NbMo₂S₃Se₃ (space group P3m1), +2.25% equibiaxial strain in (0001); DFT (LDA); density of states within about 0.2 eV of the Fermi level: 0.310 states/eV per atom
Na₅LiF₆ (space group C2/m); DFT-PBE; calculated smallest direct gap: 6.305 eV
cubic barium titanium oxide (space group Pm3̄m), uniaxial strain ε = +1.5% along [110]; rigid-ion Morse (force field); energy relative to the unstrained cell: 2.007 meV/atom; uniaxial stress, positive in tension: 3.309 GPa
YTiSO₆ (space group P312); MACE-MPA-0 (machine-learned potential); shear modulus (Hill average): 65.38 GPa; Young's modulus (Hill average): 170.2 GPa; elastic constant C11: 257.0 GPa; elastic constant C12: 101.2 GPa; elastic constant C13: 92.27 GPa; elastic constant C33: 210.8 GPa
PtPd₃SiGe₃ (space group Pm); SevenNet-l3i5 (machine-learned potential); lowest optical phonon at the zone centre (negative if imaginary): 53.65 cm⁻¹
LaYAl₂O₆ (space group R32), -1% equibiaxial strain in (0001); PET-MAD-S 1.6 (machine-learned potential); volume: 10.4 Å³ per atom
Pb3FeN3 (space group P63/m); DFT-PBE; density of states within about 0.4 eV of the Fermi level: 0.603 states/eV per atom
WReS₃Se, free-standing 2D crystal; DFT (LDA) (remark: doubtful); work function: 4.31 eV
AuIn₃ (space group P6₃/mmc); DFT-PBEsol; volume: 26.0 Å³ per atom
cubic perovskite lead metastannate, uniaxially strained by +2% along [001], zero transverse strain; DFT-PBEsol; mean distance to the nearest neighbour: 2.215 Å; shortest distance from Sn to its first shell of neighbours: 2.038 Å; longest distance from Sn to its first shell of neighbours: 2.078 Å
Ga₂PAs (space group Pmn2₁), +1% equibiaxial strain in (001); DFT-r2SCAN; lattice constant a: 3.972 Å; lattice constant b: 7.942 Å; lattice constant c: 5.501 Å; density: 4.695 g/cm³; mean distance to the nearest neighbour: 2.389 Å; shortest distance from Ga to its first shell of neighbours: 2.370 Å
Mg5Zn2O7 (space group R-3m), -0.75% uniaxial strain along [11-20]; rigid-ion Morse (force field); energy relative to the unstrained cell: 0.446 meV/atom; uniaxial stress, positive in tension: -2.049 GPa